Rh2Si [Fm-3m] (elements: metals) was studied in r²SCAN, where its lowest antisite pair formation energy equals 3.35 eV.
Within HSE06+D3, WBSe3 [P-3m1] is found to have a net magnetization of 0.00 Bohr magnetons per atom.